At the DFT (LDA) level, ordered Hf0.5Ti0.5C [R-3m, rhombohedral] shows a formation energy of -0.94 eV/atom.

At the DFT-PBEsol level, ordered Ga0.25Al0.75Sb [Amm2, orthorhombic] shows a formation energy of -0.11 eV/atom.